Calculated properties

Calculations on hafnium-site barium paired with oxygen-site fluorine (Ba_Hf–F_O) in monoclinic hafnia [P21/c] (charge state -1, at the O site coordinated by 3 Hf at 2.04–2.14 Å) with r2SCAN meta-GGA (remark: such values missed their lab check) yield an O 1s binding energy shift relative to defect-free bulk in the initial-state approximation (single atom 2.3 Å from the defect centre) of -0.51 eV, an O 1s binding energy shift relative to defect-free bulk in the initial-state approximation (single atom 2.5 Å from the defect centre) of -0.71 eV, an O 1s binding energy shift relative to defect-free bulk in the initial-state approximation (single atom 2.6 Å from the defect centre) of -0.67 eV, an O 1s binding energy shift relative to defect-free bulk in the initial-state approximation (single atom 2.8 Å from the defect centre) of -0.68 eV, an O 1s binding energy shift relative to defect-free bulk in the initial-state approximation (single atom 3.0 Å from the defect centre) of -0.05 eV and an O 1s binding energy shift relative to defect-free bulk in the initial-state approximation (single atom 3.2 Å from the defect centre) of -0.60 eV.